{"formula": "amorphous SiO2 surface at a coverage of 4.1 OH per nm²", "case": "Cl atom (in Cl5Si2; bonded to Si; one of 5 alike) of the adsorbed product of the step O-H* + Si2Cl6 → O-Si(SiCl3)Cl2* + HCl (SiCl3 = trichlorosilyl), coverage 0.69 per nm²", "xc": "HSE06 ΔSCF on r²SCAN+rVV10 geometries", "remark": "not checked against measurements; one small patch, and a learned potential made the glass; the surface is metastable, as it has a lower form; the product may have lower forms", "Cl 2p3/2 CLS vs. Si-bonded Cl in gas-phase Si2Cl6 [eV]": -0.62}
{"formula": "clean (0001)-oriented α-Al2O3 surface", "case": "Cl atom (bonded to Al of the surface) of the adsorbed product of the step SiMe3Cl → SiMe3* + Cl*, coverage 0.73 per nm²", "xc": "HSE06 ΔSCF on r²SCAN+rVV10 geometries", "remark": "not checked against measurements; the product may have lower forms", "ΔEB(Cl 2p3/2) vs. Si-bound Cl in SiMe3Cl(g) [eV]": -2.31}
{"formula": "clean (0001) surface of ruthenium", "case": "Cl atom (bonded to 3 Ru of the surface) of reacted AlMeCl2 (split into CH3AlCl (on Ru) and Cl (on Ru)), coverage 0.99 per nm²", "xc": "PBEsol ΔSCF on r²SCAN+rVV10 geometries", "remark": "not checked against measurements; other products may be lower", "core-level Cl 2p3/2 binding-energy shift (relative to Cl bonded to Al in gaseous AlMeCl2, after adding the adsorbate-free surface's work function) [eV]": -1.77}
{"formula": "OH-terminated m-HfO2(-111) (terminal OH: 2.3 nm⁻², bridging OH: 2.3 nm⁻²)", "case": "Cl atom (bonded to Ta, and to Hf of the surface; Cl-Ta 2.53 Å, Cl-surface Hf 2.89 Å) of intact adsorbed TaCl5, coverage 0.76 per nm²", "xc": "HSE06 ΔSCF on r²SCAN+rVV10 geometries", "remark": "not checked against measurements; a bond of the surface opens", "Cl 2p3/2 BE relative to that of Cl bound to Ta in TaCl5 vapor (2.32 Å from the adjacent heavy atom) [eV]": -1.76}
{"formula": "Ir(111) surface with a 1/4 ML (2×2) oxygen overlayer in fcc hollow sites", "case": "Cl atom (bonded to Ta; Cl-Ta 2.34 Å) of intact adsorbed TaCl5, coverage 0.98 per nm²", "xc": "PBEsol ΔSCF on r²SCAN+rVV10 geometries", "remark": "not checked against measurements; at best metastable, as a reacted form is lower; a bond of the surface opens", "Cl 2p3/2 BE shift (adsorbate-free surface's work function added, ref. Ta-bound Cl in TaCl5 gas, 2.27 Å from its non-H neighbor) [eV]": -2.91}
{"formula": "bare Si(100), with buckled dimers (p(2×2))", "case": "Cl atom (bonded to Zr, and to Si of the surface; one of 2 alike) of intact adsorbed ZrCl4, coverage 0.85 per nm²", "xc": "r²SCAN ΔSCF on r²SCAN+rVV10 geometries", "remark": "not checked against measurements; partly dissociated, with a bond stretched by over 18%; at best metastable, as a reacted form is lower", "Cl 2p3/2 CLS vs. Zr-bonded Cl in gas-phase ZrCl4 [eV]": -1.22, "ΔBE_initial(Cl 2p3/2) vs. Cl bonded to Zr in ZrCl4(g) [eV]": 0.79, "core-hole screening part of the Cl 2p3/2 CLS relative to Cl bonded to Zr in an isolated ZrCl4 molecule [eV]": -2.01}